r2SCAN+rVV10 predicts that Ag₂CdSnTe₃S (Cm) has a VB1–VB2 splitting of 0.12 eV.
r²SCAN predicts that DyHo₂YN₄ (P2/m) has a VB1–VB2 splitting of 0.00 eV.